Calculated properties

formula; symmetry; system; theory; remark; result
tetragonal Mn2CuAuIn8; P422; -; PET-OMat-S (machine-learned potential); not the ground state; K_0 71 GPa
monoclinic HfZrS4; C2/m; freestanding sheet, 2L; PET-OMAD-S+D3(BJ) (machine-learned potential); -; cleavage energy E_cl 0.71 J m⁻²
tetragonal SrPdCdGa2; P4/nmm; (110) face, 4.4-Å-thick slab; revPBE; doubtful; near-Fermi-level density of states (DOS, window half-width ≈ 0.2 eV) 0.710 states/eV per atom
monoclinic NaLiAl2O4; C2/m; -; PBEsol; -; formation energy -2.71 eV per atom